First-principles data

According to BEEF-vdW, rhombohedral SrCaRh3Mg in No. 160 has an energy of mixing from Ca2Rh3Mg and Sr2Rh3Mg in the R-3m structure of 7.398 meV/atom.